- HgGaBSe4 (space group I-4), gap: G0W0, wavelength: 589, thickness: 500: G0W0 from r2SCAN computed target G0W0 bandgap for the scissors-shifted spectrum 2.36 eV